Calculated properties

Task: estimate the DFT-HSE06 result for the point defect V_Sn⁰ in MgLa₉Sn₂ in P4/mmm, #123 (simulation box of 24 atoms) (remark: doubtful: the average over energy may be far from the value at the Fermi level itself, and can even change the other way).
Answer: density of states within about 0.4 eV of the Fermi level 1.152 states/eV per atom

Q: What does optB86b-vdW give for Pb₂SnSe₃ (1 0 0) in Cmmm, #65 (9.1-Å-thick slab)?
A: The electron affinity is 3.93 eV.

Q: What does rev-vdW-DF2 give for Sb₂Ga₂SSe₅ in Cm, #8?
A: The volume is 24.6 Å³ per atom.

Q: What does r2SCAN+rVV10 give for the point defect Ge_Fe⁰ in Mn₂FeGe₃ in Cmmm, #65 (simulation box of 36 atoms)?
A: The density of states within about 0.4 eV of the Fermi level is 0.463 states/eV per atom, the spin polarisation near the Fermi level is -1.19 %, the net spin moment of the cell is 35.43 μB and the largest spin moment on one atom is 2.577 μB.

Task: estimate the r2SCAN+D3(BJ)+SOC result for the point defect Sn_As in Sr₄As₂Te in I4₁/amd, #141 (1-in-8 replacement) (remark: doubtful).
Answer: substitution energy 2.67 eV

Task: estimate the SCAN+rVV10 result for MgY₂Sc (1 1 0) in P4mm, #99 (9.9-Å-thick slab).
Answer: density of states within about 0.2 eV of the Fermi level 1.599 states/eV per atom

Q: What does DFT-r2SCAN give for Co₄Se₇S in R3, #146?
A: The formation energy is -0.27 eV per atom.

Q: What does DFT-r2SCAN give for the point defect Cu_Pd (site 2 of 5) in MnPd₁₁ in Immm, #71 (1-in-33 replacement) (remark: not the ground state)?
A: The density of states within about 0.4 eV of the Fermi level is 1.113 states/eV per atom, the spin polarisation near the Fermi level is -20.13 %, the net spin moment of the cell is 23.23 μB and the largest spin moment on one atom is 4.266 μB.

Task: estimate the r2SCAN+rVV10 result for Mn₂IrPtSn₂ in P4̄m2, #115 (remark: doubtful).
Answer: energy of mixing from MnPtSn and MnIrSn in the F-43m structure 4.068 meV/atom

Q: What does DFT (LDA) give for the point defect P_S (site 1 of 3) in a sheet of InAlS₃ (1-in-24 replacement)?
A: The net spin moment of the cell is 1 μB and the largest spin moment on one atom is 0.859 μB.

Q: What does DFT (LDA) give for the point defect V_Ta⁰ in TaWS₄ in R3m, #160 (simulation box of 24 atoms)?
A: The density of states within about 0.4 eV of the Fermi level is 0.285 states/eV per atom.

Task: estimate the WC result for the point defect Se_Br in Zn₂PBr in P4̄m2, #115 (1-in-8 replacement) (remark: doubtful: it includes the strain energy of another functional's geometry).
Answer: substitution energy 0.95 eV

Task: estimate the MACE-MPA-0 (machine-learned potential) result for WMnFeAl (1 1 0) in F4̄3m, #216 (8.2-Å-thick slab).
Answer: surface energy 2.29 J/m²

Task: estimate the DFT-r2SCAN result for the point defect V_S⁰ (site 2 of 2) in Sc₄SeS₃ in P6₃/mmc, #194 (simulation box of 48 atoms).
Answer: mean outward shift of the defect site's first shell of neighbours 0.047 Å and largest shift of a host atom 0.081 Å

Task: estimate the optB86b-vdW result for the point defect I_Se in Bi₃SbSeTe₅ in R3m, #160 (1-in-4 replacement) (remark: doubtful: it includes the strain energy of another functional's geometry).
Answer: substitution energy 0.08 eV

Task: estimate the DFT-PBEsol result for the point defect V_Ni⁰ in PtNiCu₂ in P4/mmm, #123 (simulation box of 32 atoms).
Answer: density of states within about 0.4 eV of the Fermi level 1.271 states/eV per atom, net spin moment of the cell 0.002 μB and largest spin moment on one atom 0.001 μB